Calculated properties

Task: estimate the r2SCAN+rVV10 result for the (100) surface of BiPdS (P213) (remark: on (100), C next to Pd, O to S).
Answer: CO₂ dissociation barrier starting from the gas-phase molecule at the DFT level used 2.063 eV, activation energy for CO₂* dissociation (this run's DFT functional) 2.35 eV, saddle-point energy for dissociating CO₂ with the trial's exchange-correlation functional 2.04 eV and dissociative adsorption energy of CO₂ (adjacent fragments) with the functional used in this run 1.84 eV